Computed values

According to RPBE, the calcium self-interstitial (Ca_i) in CaSi in Cmcm, no. 63 (remark: the same calculation in r2SCAN missed its lab check on diffusion in compounds) has an energy barrier for migration in the a direction, Em of 0.64 eV, a Qa (E_f + Em), stoichiometric crystal at 300 °C of 4.38 eV, an Em along c of 1.07 eV and a c-axis diffusion activation energy Q, E_f + Em, stoichiometric composition at 300 °C of 4.82 eV.

At the DFT (r2SCAN) level, copper interstitial migration in ordered Hf0.5Zr0.5O2 in Pc, no. 7 (an ordered alloy, path: the lowest for long-range travel along one line, charge +1) (remark: not checked against measurements) shows an Em of 1.13 eV.

According to DFT (r2SCAN), the zirconium adatom on the mixed silicon–zirconium termination of CrB-type ZrSi(001) (bulk-terminated surface) (remark: this method missed its lab check on pure metals' adatoms; its lowest form is Zr on Si's site plus Si adatom; uses lower magnetic states in which it wasn't relaxed; this ideal face wouldn't be stable in equilibrium) has a migration barrier parallel to [100] of 2.46 eV, a sum of formation and migration energies for diffusion along [100], stoichiometric composition at 300 °C of 4.11 eV, a hopping barrier along [100] measured from the deepest metastable state on the hop path of 1.85 eV, a barrier height for migration crosswise to [100] of 2.46 eV, an activation energy for diffusion perpendicular to [100] (formation + migration), stoichiometric crystal at 300 °C of 4.11 eV and a hopping barrier across [100] measured from the deepest metastable state on the hop path of 1.85 eV.

At the DFT (PBEsol) level, Al on Ni's site paired with one Ni vacancy in NiAl in Pm-3m, no. 221 (remark: the same calculation in r2SCAN missed its lab check on diffusion in compounds) shows an Em of 2.28 eV and a diffusion activation energy Q, E_f + Em, stoichiometric composition at 300 °C of 5.00 eV.

At the DFT (r2SCAN) level, vacancy-mediated copper diffusion in MoN in Pnma, no. 62 (Mo-site substitution plus Mo vacancy, b < c < a cell convention) (remark: not checked against measurements; the perfect host can distort, which makes this less sure; a structure wasn't relaxed in its final electronic state; activation energies built on it missed their lab check) shows an Em along [010] of 2.55 eV, an upper estimate of the hopping barrier for two-dimensional migration within the (100) plane of 2.88 eV, an upper bound on the 3D migration barrier of 3.12 eV and an E_saddle,max (solute hops) − E_min (solute–vacancy pair) of 2.55 eV.

According to RPBE on r²SCAN geometries, vacancy-mediated tungsten diffusion in TiB2 in P6/mmm, no. 191 (occupying the Ti lattice site, associated with a missing Ti atom) (remark: not checked against measurements; activation energies built on it missed their lab check) has an Em in the (001) plane of 7.44 eV, an upper bound on the 3D migration barrier of 9.64 eV and an E_saddle,max (solute hops) − E_min (solute–vacancy pair) of 7.44 eV.

According to RPBE, nitrogen interstitial migration in body-centered cubic Mo (path: the lowest for long-range travel) has an Em of 0.67 eV.

At the DFT (r2SCAN) level, the Ni vacancy on Ni/Si-terminated fluorite NiSi2(331) (non-reconstructed surface, lowest-γ termination) (remark: this method missed its lab check on pure metals' adatoms; its lowest form is Si vacancy plus Si on Ni's site; a lower path may exist; this ideal face wouldn't be stable in equilibrium) shows a migration barrier parallel to [-110] of 1.60 eV and an E‡ for migration parallel to [-110], relative to the unreconstructed defect configuration of 1.31 eV.